First-principles data

crystal & symmetry & system & functional & remark & result \\
\hline
Ba₃O₂(110) & I4₁md, No. 109 & d_slab = 5.5 Å & HSE & - & computed band-gap energy 0.00 eV \\
RhWNb₆ & Pm-3, No. 200 & V(W) (q = 0) center, 32-atom supercell & WC & - & electronic density of states near the Fermi level (within about 0.4 eV) 1.089 states/eV per atom \\
CuBaGe₃(100) & I4mm, No. 107 & d_slab = 6.8 Å & HSE & doubtful & electronic density of states near the Fermi level (within about 0.2 eV) 0.372 states/eV per atom \\
Pd₉SrBa₂ & C2/m, No. 12 & V(Ba) (q = 0) center, 36-atom supercell & HSE & doubtful: the average over energy may be far from the value at the Fermi level itself, and can even change the other way & electronic density of states near the Fermi level (within about 0.4 eV) 0.605 states/eV per atom \\